DFT results

[PBEsol] Pt8Sn [I4/mmm, no. 139], -1.6% isotropic strain within the (110) plane: mean density of states in a window of roughly ±0.2 eV centred on EF = 0.985 states/eV per atom, strain energy per atom = 6.486 meV per atom, mean in-plane normal stress in the tension-positive convention = -4.096 GPa
[WC] ZrSi2 [P6422]: mean density of states in a window of roughly ±0.2 eV centred on EF = 0.459 states/eV per atom
[r2SCAN+SOC] In3Ag2Co2Sb3 [P3m1, no. 156], -3.6% uniaxial deformation along [1-100]: mean density of states in a window of roughly ±0.2 eV centred on EF = 0.498 states/eV per atom, uniaxial stress (tension positive) = -2.316 GPa
[LAK] LiTiPb2O6 [R3], +3% uniaxial strain along [1-100]: mean density of states in a window of roughly ±0.2 eV centred on EF = 0.277 states/eV per atom
[r2SCAN+D3(BJ)] TiNb3W3Al [R3]: mean density of states in a window of roughly ±0.2 eV centred on EF = 0.553 states/eV per atom
[PBEsol] Y2Mn3NiSi4 [P-4m2]: mean density of states in a window of roughly ±0.2 eV centred on EF = 0.583 states/eV per atom, G_Hill = 81.67 GPa, polycrystalline Young's modulus (Hill) = 206.7 GPa, stiffness matrix element C11 = 222.1 GPa, stiffness matrix element C12 = 107.2 GPa, stiffness matrix element C13 = 112.0 GPa
[r²SCAN] Ti2Ir4Ni2B [I4/mmm, no. 139]: mean density of states in a window of roughly ±0.2 eV centred on EF = 0.623 states/eV per atom, G_Hill = 104.0 GPa, polycrystalline Young's modulus (Hill) = 276.6 GPa, stiffness matrix element C11 = 480.2 GPa, stiffness matrix element C12 = 177.8 GPa, stiffness matrix element C13 = 189.2 GPa
[r²SCAN] URhGa5 [P4/mmm, no. 123], +2.4% uniaxial deformation along [100]: mean density of states in a window of roughly ±0.2 eV centred on EF = 0.478 states/eV per atom, strain energy per atom = 6.007 meV per atom, uniaxial stress (tension positive) = 4.507 GPa
[HISS] MnWCo3 [Cc, no. 9]: mean density of states in a window of roughly ±0.2 eV centred on EF = 0.330 states/eV per atom, near-EF spin polarization = -19.90 %, maximum atom-resolved spin moment = 3.725 μ_B
[PBEsol] TaW5Mo4 [P4/mmm], +1.5% biaxial strain in the (001) plane (remark: doubtful): mean density of states in a window of roughly ±0.2 eV centred on EF = 0.556 states/eV per atom
[LDA] SrCa4Mg [P4/mmm]: mean density of states in a window of roughly ±0.2 eV centred on EF = 1.185 states/eV per atom
[r²SCAN] Mo2CoNi2Si4 [P3m1, no. 156]: mean density of states in a window of roughly ±0.2 eV centred on EF = 0.433 states/eV per atom
[HSE06] Pt5Cu [P-62m, no. 189]: mean density of states in a window of roughly ±0.2 eV centred on EF = 1.193 states/eV per atom, stiffness matrix element C11 = 254.5 GPa, stiffness matrix element C12 = 312.7 GPa, stiffness matrix element C13 = 194.0 GPa, stiffness matrix element C33 = 299.7 GPa, stiffness matrix element C44 = 27.98 GPa
[LDA+SOC] Hf3RhFe2Al3 [P-62m, no. 189]: mean density of states in a window of roughly ±0.2 eV centred on EF = 0.783 states/eV per atom
[MS1] MnPd5Si [P4/mmm, no. 123], +3.6% isotropic strain within the (001) plane: mean density of states in a window of roughly ±0.2 eV centred on EF = 0.375 states/eV per atom, near-EF spin polarization = 3.21 %, maximum atom-resolved spin moment = 4.140 μ_B
[HISS] Mg2CoZn3 [R-3m, no. 166]: mean density of states in a window of roughly ±0.2 eV centred on EF = 0.413 states/eV per atom